First-principles data

wurtzite aluminum nitride [P6₃mc], substitutional Fe on the Al site, in the growth that favours it most, with chemical potentials relative to the elements of 0 eV for Fe and -2.23 eV for Al by r²SCAN with HSE06 band edges (remark: the defect may not keep this charge in a larger cell; an unsure finite-size correction; not checked against measurements) → formation energy (charge +3, Fermi level at VBM) 0.12 eV
anosovite-type tantalum(V) nitride, substitutional Ge on the Ta site, on the 8f site with 6 N neighbours at a mean 2.09 Å, with chemical potentials relative to the elements of 0 eV for Ge and -1.68 eV for Ta by r²SCAN with HSE06 band edges (remark: the defect may not keep this charge in a larger cell; not checked against measurements) → formation energy (charge -3, Fermi level at VBM) 10.09 eV
rhombohedral germanium telluride, substitutional Gd on the Ge site, in the growth that favours it most, with chemical potentials relative to the elements of -4.21 eV for Gd and 0 eV for Ge by r²SCAN+rVV10 with HSE06 band edges + a hydrogenic model with r²SCAN's band mass (remark: the guest's 4f shell is frozen; not checked against measurements) → formation energy (charge 0, Fermi level at VBM) 1.58 eV
2H-tungsten diselenide, interstitial Ta atom, in the growth that favours it most, with chemical potentials relative to the elements of -0.97 eV for Ta by r²SCAN+rVV10 with HSE06 band edges (remark: a lower state may be missing; not checked against measurements) → formation energy (charge +3, Fermi level at VBM) 4.32 eV, formation energy (charge +2, Fermi level at VBM) 4.36 eV, formation energy (charge +1, Fermi level at VBM) 5.59 eV, formation energy (charge 0, Fermi level at VBM) 6.43 eV, formation energy (charge -1, Fermi level at VBM) 7.80 eV, formation energy (charge -2, Fermi level at VBM) 9.06 eV
diamond (carbon), substitutional Ir, in the growth that favours it most, with chemical potentials relative to the elements of 0 eV for Ir and 0.12 eV for C by r²SCAN with HSE06 band edges (remark: not converged with the cell's size; not checked against measurements) → formation energy (charge +1, Fermi level at VBM) 8.38 eV, formation energy (charge 0, Fermi level at VBM) 11.66 eV, formation energy (charge -1, Fermi level at VBM) 16.05 eV, formation energy (charge -2, Fermi level at VBM) 22.06 eV, midgap formation energy 11.02 eV
bixbyite In2O3 [Ia-3], C on In's site, on the 24d site with 6 O neighbours at a mean 2.19 Å, in the growth that favours it most, with chemical potentials relative to the elements of 0 eV for C and -1.57 eV for In by r²SCAN with HSE06 band edges + a hydrogenic model with r²SCAN's band mass (remark: not checked against measurements) → formation energy (charge 0, Fermi level at VBM) 2.39 eV
sinoite (disilicon dinitride oxide), substitutional Sb on the Si site, with the pure elements as reservoirs by HSE06 (remark: an unsure finite-size correction; not checked against measurements) → formation energy (charge -5, Fermi level at VBM) 34.48 eV
ordered Sc₀.₁₂₅Al₀.₈₇₅N [Cm], substitutional As on the Sc site, an ordered alloy, in the growth that favours it most, with chemical potentials relative to the elements of 0 eV for As and -3.33 eV for Sc by r²SCAN with HSE06 band edges (remark: the host itself is unstable; the chemical potentials are unsure; not checked against measurements) → formation energy (charge +2, Fermi level at VBM) -4.02 eV, formation energy (charge +1, Fermi level at VBM) -0.21 eV, formation energy (charge 0, Fermi level at VBM) 3.03 eV, formation energy (charge -1, Fermi level at VBM) 7.86 eV, formation energy (charge -2, Fermi level at VBM) 12.66 eV, midgap formation energy 1.33 eV
ZnInGaO4 [R3m], Sn on In's site, in the growth that favours it most, with chemical potentials relative to the elements of 0 eV for Sn and -0.42 eV for In by r²SCAN with HSE06 band edges + a hydrogenic model with r²SCAN's band mass (remark: not checked against measurements) → formation energy (charge 0, Fermi level at VBM) 0.16 eV
zinc-blende gallium phosphide, substitutional Fe on the Ga site, in the growth that favours it most, with chemical potentials relative to the elements of -0.09 eV for Fe and -0.25 eV for Ga by r²SCAN with HSE06 band edges (remark: an unsure finite-size correction; not checked against measurements) → formation energy (charge -3, Fermi level at VBM) 7.22 eV
α-alumina, interstitial W atom, with the pure elements as reservoirs by HSE06 (remark: a lower state may be missing; an unsure finite-size correction; a hybrid suits this metal reservoir poorly; not checked against measurements) → formation energy (charge +6, Fermi level at VBM) -8.61 eV
diamond-cubic germanium, substitutional Sb, in the growth that favours it most, with chemical potentials relative to the elements of 0 eV for Sb and 0 eV for Ge by r²SCAN with HSE06 band edges (remark: an unsure finite-size correction; not checked against measurements) → formation energy (charge +1, Fermi level at VBM) 0.34 eV, formation energy (charge -1, Fermi level at VBM) 2.53 eV, midgap formation energy 0.71 eV